Calculated properties

Si4O5N2 on Si(001), Si dangling bond (backed by three Si, a model of the Pb1 centre) near the interface, 1.1 Å into the Si from interface 2 / DFT-HSE06 (remark: one site in one model; this method failed its lab check) / vertical level above valence band of Si (charge +1 to 0): 0.47 eV / relaxation energy after the vertical transition (charge +1 to 0): 0.35 eV / vertical level above valence band of Si (charge 0 to +1): -0.23 eV / relaxation energy after the vertical transition (charge 0 to +1): 0.36 eV / mass-weighted displacement ΔQ between the charge states (+1/0): 2.8 amu^½ Å
interstitial H near the interface of Hf0.5Zr0.5O2/SiO2 on Si(001), 1.0 Å into the Si from interface 1, the upper (001) face of Si against SiO2, bonded to 2 Si at charge +1, bonded to 1 Si at charge -1 / DFT-HSE06 (remark: one site in one model; a metastable level; a lower state of another sort isn't counted; this method missed its lab check) / vertical level above valence band of Si (charge 0 to +1): 0.85 eV / relaxation energy after the vertical transition (charge 0 to +1): 0.24 eV / mass-weighted displacement ΔQ between the charge states (+1/0): 1.5 amu^½ Å
Si2N2O on Si(001), Si dangling bond (backed by three Si, a centre of the Pb family) near the interface, 0.9 Å into the Si from interface 1 / DFT-HSE06 (remark: one site in one model; this method failed its lab check) / vertical level above valence band of Si (charge +1 to 0): 0.32 eV / relaxation energy after the vertical transition (charge +1 to 0): 0.19 eV / vertical level above valence band of Si (charge 0 to +1): -0.09 eV / relaxation energy after the vertical transition (charge 0 to +1): 0.22 eV / mass-weighted displacement ΔQ between the charge states (+1/0): 1.7 amu^½ Å
silicon vacancy near the interface between SiO₂ and Si(001) in model 3, 8.8 Å into the Si from interface 2, at a site bonded to 4 Si / DFT-HSE06 (remark: one site in one model; the defect moves or rebonds away from this site; this method missed its lab check; includes rebonding) / vertical level above valence band of Si (charge 0 to -1): 1.08 eV / relaxation energy after the vertical transition (charge 0 to -1): 0.34 eV / vertical level above valence band of Si (charge -1 to 0): 0.34 eV / relaxation energy after the vertical transition (charge -1 to 0): 0.40 eV / mass-weighted displacement ΔQ between the charge states (0/-1): 9.9 amu^½ Å
an N vacancy near the interface of Si3N4 on Si(001), 1.6 Å into the amorphous Si3N4 from interface 2, at a site bonded to 3 Si / DFT-HSE06 (remark: one site in one model; one charge is only metastable; the glass itself may hold the carrier; this method missed its lab check) / vertical level above valence band of Si (charge -1 to 0): 0.59 eV / relaxation energy after the vertical transition (charge -1 to 0): 1.24 eV / mass-weighted displacement ΔQ between the charge states (0/-1): 3.1 amu^½ Å
O vacancy near the interface of HfO₂/SiO₂ on Si(001), 0.1 Å into the amorphous HfO2 from interface 2, the first interface of SiO2 with HfO2, at a site bonded to 2 Hf + 1 Si / DFT-HSE06 (remark: one site in one model; one charge is only metastable; the glass itself may hold the carrier; a nearby site is lower; a lower state of another sort isn't counted; not converged with the cell's size; this method missed its lab check; includes rebonding) / vertical level above valence band of Si (charge -1 to 0): 0.35 eV / relaxation energy after the vertical transition (charge -1 to 0): 1.14 eV / mass-weighted displacement ΔQ between the charge states (0/-1): 4.6 amu^½ Å
a Si dangling bond (backed by three Si) near the interface of Al2O3/SiO2 on Si(001), 0.7 Å into the Si from interface 4, the lower (001) face of Si against SiO2 / DFT-HSE06 (remark: one site in one model; this method failed its lab check) / vertical level above valence band of Si (charge 0 to -1): 1.13 eV / relaxation energy after the vertical transition (charge 0 to -1): 0.26 eV / vertical level above valence band of Si (charge -1 to 0): 0.49 eV / relaxation energy after the vertical transition (charge -1 to 0): 0.38 eV / mass-weighted displacement ΔQ between the charge states (0/-1): 3.1 amu^½ Å
a Si dangling bond (backed by two Si and one O) near the interface of HfO2 on Si(001), 0.6 Å into the Si from interface 2, the lower (001) face of Si against HfO2 / DFT-HSE06 (remark: one site in one model; this method failed its lab check; includes rebonding) / vertical level above valence band of Si (charge -1 to 0): 0.41 eV / relaxation energy after the vertical transition (charge -1 to 0): 0.59 eV / mass-weighted displacement ΔQ between the charge states (0/-1): 4.9 amu^½ Å
dangling bond on a silicon atom with two Si and one O nearest neighbors, in the vicinity of the interface of the Si(001)/SiO₂/ZrO₂ stack, 0.6 Å into the Si from interface 1, the upper (001) face of Si against SiO2 / DFT-HSE06 (remark: one site in one model; one charge is only metastable; this method failed its lab check) / vertical level above valence band of Si (charge -1 to 0): 0.90 eV / relaxation energy after the vertical transition (charge -1 to 0): 0.45 eV / mass-weighted displacement ΔQ between the charge states (0/-1): 2.6 amu^½ Å
interstitial H near the Al₂O₃/Si(001) interface, 0.2 Å into the Si from interface 2, the lower (001) face of Si against Al2O3, bonded to 1 O at charge +1, bonded to 1 Si at charge -1 / DFT-HSE06 (remark: one site in one model; one charge is only metastable; not converged with the cell's size; its depth differs with its charge; this method missed its lab check; includes rebonding) / vertical level above valence band of Si (charge 0 to +1): 0.09 eV / relaxation energy after the vertical transition (charge 0 to +1): 1.07 eV / mass-weighted displacement ΔQ between the charge states (+1/0): 13.0 amu^½ Å